DFT results

Q: What does BEEF-vdW give for Rh5Ni [Cmmm]?
A: The D(E) averaged from about 0.2 eV below to about 0.2 eV above E_F is 1.889 states/eV per atom.

Q: What does r2SCAN give for Al2In6O [Fm-3m] (on the lattice of Sc6Al2O) (remark: doubtful)?
A: The D(E) averaged from about 0.2 eV below to about 0.2 eV above E_F is 0.383 states/eV per atom.

Task: estimate the PBEsol result for Ta4HfC3N [Cm] (+1% uniaxial strain along [100]).
Answer: D(E) averaged from about 0.2 eV below to about 0.2 eV above E_F 0.426 states/eV per atom, strain energy 1.421 meV atom⁻¹ and stress along the uniaxial loading direction (positive for tension) 3.828 GPa

Task: estimate the HSE06 result for Ge2CdBi2 [I4/mmm] (on the lattice of Sn2CdBi2).
Answer: D(E) averaged from about 0.2 eV below to about 0.2 eV above E_F 0.515 states/eV per atom

Task: estimate the HSE06 result for Ga2Ir2Mg [P4/mbm].
Answer: D(E) averaged from about 0.2 eV below to about 0.2 eV above E_F 0.195 states/eV per atom

Q: What does HSE03 give for rock-salt InP [Fm-3m] (+0.8% uniaxial strain along [110])?
A: The D(E) averaged from about 0.2 eV below to about 0.2 eV above E_F is 0.457 states/eV per atom and the mean magnitude of the group velocity on the Fermi surface is 7.808 10⁵ m/s.

Task: estimate the PBEsol result for Al3Rh2Ru [P4/mmm] (remark: doubtful).
Answer: D(E) averaged from about 0.2 eV below to about 0.2 eV above E_F 0.293 states/eV per atom

Task: estimate the LDA result for InSr [Pm-3m].
Answer: D(E) averaged from about 0.2 eV below to about 0.2 eV above E_F 0.603 states/eV per atom and mean magnitude of the group velocity on the Fermi surface 7.246 10⁵ m/s